| Compound | Space group | Case | Method | Remark | Result |
|---|---|---|---|---|---|
| clean GaAs(110) | - | reaction Sb(CH3)3(g) → Sb(CH3)2* + CH3* (dissociative adsorption; Sb(CH3)2 goes to the As atom and CH3 to the Ga atom) at two bonded surface atoms (bare Ga and bare As), 1.35 nm² cell | transition-state theory on RPBE//r2SCAN+rVV10 | r2SCAN+rVV10 missed its lab check on barriers; a higher saddle may lie on the way | log10(rate/s⁻¹) per free site from the gas at 1 Torr, 400 °C -12.0; log10(rate/s⁻¹) per free site from the gas at 1 Torr, 550 °C -9.7; log10(rate/s⁻¹) per free site from the gas at 1 Torr, 700 °C -8.0 |
| polar orthorhombic (Pca21) Hf0.5Zr0.5O2 with Sr on 3.12% of the cation sites and W on 3.12% of the cation sites | - | stress-free, one quasi-random Hf15Zr15SrWO64 cell, uniform polarization reversal with oxygen crossing the cation planes, through Pbcm | DFT-LDA | not checked against measurements | polarization reversal barrier 140.1 meV per formula unit; ΔE between final and initial polarization states, E_final − E_initial, with dopants kept on their original sites 1.2 meV per formula unit; spontaneous polarization P_s (half the switched charge along c) 67.0 μC/cm² |
| a-In–Ga–Zn–O with cation ratio In:Ga:Zn = 1:2:1 | - | Zn atom (bonded to 5 O; 3.54 Å from the defect) at an O vacancy holding one H (charge +1; as H on metal; the missing O was bonded to 1 In and 2 Ga; nearest metals Ga at 1.7 Å, In at 2.7 Å, Ga at 2.9 Å, Ga at 3.0 Å and Zn at 3.1 Å) | LAK on r2SCAN geometries | such values missed their lab check; a learned potential made the glass | ⁶⁷Zn quadrupole coupling C_Q (eQV_zz/h) 16.0 MHz |
| Au-on-Si substitution near the interface of HfO2/SiO2 on Si0.75Ge0.25(001) coherently strained to Si | - | 3.0 Å below interface 1 on the Si0.75Ge0.25 side, top SiO2/Si0.75Ge0.25(001) interface | HSE06 hybrid DFT | one site in one model | trap energy E_T − E_V for the 0/-1 transition, with respect to the Si0.75Ge0.25 valence band 0.24 eV |
| α-cristobalite SiO2(101) with 4.9 single silanols per nm² | - | reaction O-SbCl2* + H2S → O-SbCl(SH)* + HCl (co-reactant's ligand exchange; following O-H* + SbCl3 → O-SbCl2* + HCl; the grafted Sb is bonded to one O of the surface), 1.63 nm² cell | transition-state theory on r2SCAN+rVV10 | this method missed its lab check on barriers; a higher saddle may lie on the way; the products lie above the transition state | log k (base 10, s⁻¹) referenced to the adsorbed state, T = 300 °C 5.5; log k (base 10, s⁻¹) referenced to the adsorbed state, T = 400 °C 6.3 |
| H2F3⁻ attack on the Si-O bond of Si(OH)2-O in the Si(OH)2O(SiH2O)3 ring, a cluster model of SiO2, in water | - | associative pathway, 3 additional explicit waters, etchant concentration 1 mol/L | PBE0-D3(BJ)/SMD//B3LYP-D4 | this method missed its lab check; the change with temperature is unreliable | common logarithm of the transition-state theory (TST) rate per bond per second in 1 molar etchant at 80 °C 4.1 |
| alpha-aluminium oxide | No. 167 | V_{Al}–Y_{Al} center, lowest formation energy configuration for each q | DD-r2SCAN | not checked against measurements | minimum principal component of the elastic dipole tensor, charge state -3, Fermi level at the valence band maximum (positive for expansion) 22.7 eV; intermediate principal value of the force dipole tensor (elastic dipole, positive for dilation of the crystal) in the -3 charge state, E_F at the valence band top 34.8 eV; maximum eigenvalue of the elastic dipole tensor P_ij for q = -3 and E_F = E_VBM (positive = expansive) 46.2 eV |
| amorphous gallium zinc oxide with an atomic Ga:Zn ratio of 5:1 | - | O atom (bonded to 2 Ga and 1 Zn; 3.99 Å from the defect) at an O vacancy (charge +2; the missing O was bonded to 3 Ga and 1 Zn; nearest metals Ga at 1.9 Å, Ga at 2.3 Å, Zn at 2.5 Å, Ga at 2.8 Å and Ga at 3.0 Å) | HSE06 on r2SCAN geometries | such values missed their lab check; a learned potential made the glass; includes a lasting rearrangement of the glass | oxygen-17 quadrupolar coupling C_Q 6.39 MHz |